First-principles data

r²SCAN+rVV10 gives IrI3 (R-3) a mean Bader charge (Ir) of 0.17 e and a mean Bader charge (I) of -0.06 e. r²SCAN+rVV10 gives monoclinic C4H5N2O3P (#14) a mean Bader charge (C) of 0.40 e, a mean Bader charge (H) of 0.35 e, a mean Bader charge (P) of 3.70 e, a mean Bader charge (O) of -1.49 e and a mean Bader charge (N) of -1.28 e. DFT-r2SCAN gives cubic Ca2Pd21Si6 (#225) (remark: metallic, and in good metals electrons carry most of the heat) a bulk over shear modulus of 3.45, a longitudinal sound speed of 4.86 km/s, a transverse sound speed of 2.22 km/s, a mean sound speed of 2.51 km/s, a Debye temperature of 299 K and a minimum lattice thermal conductivity of 0.83 W/(m K). DFT-r2SCAN gives orthorhombic Mn5As (#65) (remark: metallic, and in good metals electrons carry most of the heat) a bulk over shear modulus of 1.50, a longitudinal sound speed of 4.62 km/s, a transverse sound speed of 2.74 km/s, a mean sound speed of 3.04 km/s, a Debye temperature of 372 K and a minimum lattice thermal conductivity of 0.95 W/(m K).